At the r2SCAN meta-GGA level, AuNbPd$_{14}$ (space group P4/mmm) shows a lattice parameter along the a axis of 5.605 Å and a unit-cell edge length c of 7.732 Å. According to BLYP, the Se$_{\mathrm{C}}$ defect in antifluorite CMg$_{2}$ (1 in every 16 substituted) (remark: doubtful: it includes the strain energy of another functional's geometry) has an energy of substitution of 0.69 eV. According to DFT (PBEsol), Co$_{4}$S$_{3}$Se$_{5}$ (space group R3) has a V/N of 14.7 Å3/atom. According to DFT (PBEsol), Ge$_{4}$Ta$_{3}$Ti$_{3}$ (space group Amm2) has a V/N of 15.9 Å3/atom. According to DFT-LDA, Ga$_{4}$In$_{4}$Mg(001) (space group I4/mmm) (9.4 Å thick film) (remark: doubtful) has a density of electronic states g(E) within roughly 0.2 eV on either side of the Fermi level of 0.364 states/eV per atom. According to HSE06 hybrid DFT, Zr substituting for Sc (site 1 of 3) in MgSc3Pt2 (space group Pmc21) (1 in 12) has a density of electronic states g(E) within roughly 0.4 eV on either side of the Fermi level of 0.602 states/eV per atom. According to DFT (PBEsol), B$_{3}$TaTi(001) (space group Cmcm) (6.1 Å thick film) has an E$_{surf}$ of 4.09 J m⁻². According to SCAN+rVV10, Al$_{2}$BRh$_{6}$ (space group Fm-3m) (remark: doubtful: it includes the strain energy of another functional's geometry) has a formation energy of -0.61 eV per atom. According to DFT-LDA, Al2Si2TeSe (space group P2/m) (remark: doubtful) has an electron band mass of 0.40 mₑ. At the DFT (PBEsol) level, Cu$_{2}$Si$_{2}$Y (space group Fmmm) shows a V/N of 15.3 Å3/atom. According to HISS, Cl$_{2}$CuLi$_{4}$N(100) (space group Immm) (9.0 Å thick film) has an E$_{vac}$ − E$_{VBM}$ of 3.63 eV. According to DFT (PBEsol), Al$_{4}$CoCu$_{3}$ (space group P4/mmm) has a minimum optical phonon frequency ω$_{min}$ at the Γ point (imaginary modes negative) of 97.94 cm-1. At the DFT (PBEsol) level, the (110) surface of MoRh (space group P4/mmm) (7.7 Å film) shows an E$_{surf}$ of 3.22 J m⁻². According to BEEF-vdW, the Au$_{\mathrm{Pt}}$ defect (site 3 of 3) in CaGa$_{3}$Pt$_{4}$Sr$_{2}$ (space group C222) (1 in every 12 substituted) (remark: doubtful: it includes the strain energy of another functional's geometry) has an energy of substitution of 0.43 eV. According to HSE06 hybrid DFT, CaMgO$_{8}$Sc$_{4}$ (space group R3m) has a calculated largest energy gap near the Fermi level of 5.673 eV and a calculated energy gap between occupied and unoccupied states of 5.673 eV. At the DFT (PBEsol) level, Hf$_{2}$MoSi$_{2}$Ta (space group Pmc2$_{1}$) shows a density of electronic states g(E) within roughly 0.4 eV on either side of the Fermi level of 0.303 states/eV per atom, a Hill-averaged shear modulus G$_{H}$ of 116.6 GPa, a modulus of elasticity (Hill average) of 290.7 GPa, a Poisson's ratio (Voigt–Reuss–Hill average) of 0.246, a longitudinal acoustic velocity (polycrystalline average) of 5.498 km s⁻¹ and a shear sound speed (polycrystalline) of 3.190 km s⁻¹.